reaction H2O2* → 2 OH* on Mo(110) precovered with 1.1 PhMe per nm², 1.75 nm² cell
functional: rev-vdW-DF2
remark: this method missed its lab check on clean surfaces' barriers; a lower path, on which other bonds change too, may exist; no saddle, as the path falls straight to the products; a reactant or product has no intact minimum
highest energy on the proposed pathway, referenced to products adsorbed on separate slabs: 5.16 eV
top of the proposed energy profile, with the gas-phase reactant as the zero of energy: -0.99 eV

TiCl* → Ti* + Cl* on Al-terminated Al$_{3}$Ti(110) with 5.7 Al(CH$_{3}$)/nm² precoverage, 1.4 nm² cell
functional: RPBE//rev-vdW-DF2
remark: the layer rearranges into a lower form than its reference; an adsorbed state may be short-lived; the layer has a lower arrangement that the search missed; the search may have missed a lower arrangement of the layer; no saddle, and the path may rise further
highest energy on the proposed pathway, referenced to products adsorbed on separate slabs: 0.61 eV